formula  symmetry  case  functional  static dielectric constant used in AMSET  polar phonon effective energy ħω_eff [meV]
ZnSb<sub>2</sub>  P2<sub>1</sub>/c, no. 14  temperature: 300, bands: hse06, carriers: holes, doping: 19  phonons at Γ and the response to a field (r²SCAN+rVV10)  14.9  17
Sr<sub>3</sub>SnI<sub>2</sub>  C2/c, no. 15  -  phonons at Γ and the response to a field (r²SCAN+rVV10)  14.7  16